DFT results

SCAN predicts that HfTi3Sn2 in P-3m1 has a computed energy band gap of 0.0 eV. hybrid DFT (HSE06) gives KHF$_{2}$ in #194 (in the unit cell of TlHF$_{2}$) a computed energy band gap of 8.1 eV. DFT (PBEsol) gives BaSrCo$_{4}$P$_{8}$ in #123 (under an applied pressure of 12 GPa) a computed energy band gap of 0.0 eV. HISS predicts that Hf$_{2}$ZrNi$_{4}$Sb$_{4}$ in #121 has a computed energy band gap of 0.9 eV. r2SCAN+D3(BJ) gives BiSbP2Te6 in Cm (-4.5% biaxial strain in the (100) plane, other dimensions held) a computed energy band gap of 0.0 eV. HSE03 gives C$_{6}$N$_{4}$ in #14 (under an applied pressure of 2 GPa) a computed energy band gap of 2.7 eV. DFT (PBEsol) gives Rb4BeAsP in Cm a computed energy band gap of 0.8 eV. r2SCAN+D3(BJ) predicts that Ti10B5CSi4 in Pm (-0.5% uniaxial strain along [100]) has a computed energy band gap of 0.0 eV. DFT (PBEsol) gives Pb$_{4}$Zn$_{2}$Se$_{3}$Te$_{3}$ in #12 (under an applied pressure of 4.5 GPa) a computed energy band gap of 0.0 eV. HISS+SOC gives LaAu$_{2}$Li$_{2}$ in #139 (under biaxial strain of +1.6% in the (001) plane) a computed energy band gap of 0.0 eV. DFT (PBEsol) predicts that La$_{2}$InGaC$_{2}$O$_{2}$ in #156 has a computed energy band gap of 1.5 eV. HSE06+D3 predicts that SbCl5 in P63/mmc (at 0.5 GPa) has a computed energy band gap of 3.1 eV. hybrid DFT (HSE06) predicts that Na2PdS2 in Cmc21 has a computed energy band gap of 2.0 eV. r2SCAN+D3(BJ) predicts that CClF$_{3}$ in #36 (under an applied pressure of 4 GPa) has a computed energy band gap of 7.2 eV. HISS predicts that MgCdGe in F-43m (+2.25% uniaxial strain along [111], other dimensions held) (remark: doubtful: so small a gap may close between the k-points) has a computed energy band gap of 0.1 eV. hybrid DFT (HSE06) predicts that La$_{3}$Pd$_{2}$ in #139 (in the unit cell of La$_{3}$Cu$_{2}$) has a computed energy band gap of 0.0 eV. Hartree-Fock predicts that Al$_{6}$NP$_{3}$As$_{2}$ in #6 has a computed energy band gap of 6.4 eV. GW (G0W0 from PBE) gives Rb3Cl2Br in P-3m1 a computed energy band gap of 7.2 eV. RS-DDH gives CH$_{3}$SiNO in #62 (under biaxial strain of -1% in the (001) plane) a computed energy band gap of 9.3 eV. DFT (PBEsol) predicts that Au$_{2}$AgSn$_{4}$ in #166 (under an applied pressure of 6 GPa) has a computed energy band gap of 0.0 eV. PBEsol+DMFT gives Rb3RhO4 in I4/mmm (-1% uniaxial strain along [100]) a computed energy band gap of 0.0 eV. DFT (r2SCAN) gives MnGaGe in #129 (without spin polarization) a computed energy band gap of 0.0 eV. hybrid DFT (HSE06) gives PtZrVTe$_{6}$ in #8 a computed energy band gap of 0.0 eV. DFT (PBEsol) predicts that Pt$_{5}$Au in #189 (in the unit cell of Pt$_{5}$Cu) has a computed energy band gap of 0.0 eV. DD-PBE0 predicts that NaSrHfBiO$_{6}$ in #216 has a computed energy band gap of 3.7 eV. DFT (PBEsol) predicts that Hf3VNi4 in P4/mmm has a computed energy band gap of 0.0 eV. DFT (PBEsol) predicts that Mn4NiC2As in P-6m2 (-0.8% biaxial strain in the (11-20) plane) has a computed energy band gap of 0.0 eV. vdW-DF3-opt1 predicts that Ti$_{2}$PtS$_{6}$ in #164 (in the unit cell of Hf$_{2}$PtS$_{6}$) has a computed energy band gap of 0.2 eV. rev-vdW-DF2 gives Ag2TeCl6 in R-3 (+1% biaxial strain in the (11-20) plane, other dimensions held) a computed energy band gap of 2.3 eV. PBEsol+DMFT predicts that Ag$_{2}$CuInS$_{4}$ in #121 (under biaxial strain of +0.8% in the (001) plane) has a computed energy band gap of 0.0 eV. SCAN gives cubic perovskite CaVO$_{3}$ a computed energy band gap of 0.0 eV. DSH predicts that α-AgGaO$_{2}$ (uniaxial ε_[0001] = +1.6%, ε$_{⊥}$ = 0) has a computed energy band gap of 2.4 eV. When unstrained AgGaO2 (α, R-3m) is measured, the band gap is 2.4 eV.